Calculated properties

Calculations on Pt2B in P63/mmc (r2SCAN structure) with r²SCAN+SOC + Boltzmann transport with a constant mean free path (remark: the same calculation in r2SCAN missed its lab check; the lattice has imaginary phonons at 295 K in one or more functionals) yield an apparent Hall density at T = 295 K based on the magnitude of the average RH of 4.69 ×10²² cm⁻³ and a carrier Hall mobility normalised to a mean free path of 1 nm at 295 K of 1.40 cm2/V·s.

With r²SCAN+SOC + Boltzmann transport with a constant mean free path, we obtain for LuSi in Cmcm (r2SCAN structure, axes c < a < b) (remark: the same calculation in r2SCAN missed its lab check; so anisotropic that a polycrystal's value can lie far from the mean) an apparent Hall density at T = 295 K based on the magnitude of the average RH of 8.85 ×10²² cm⁻³ and a carrier Hall mobility normalised to a mean free path of 1 nm at 295 K of 0.442 cm2/V·s.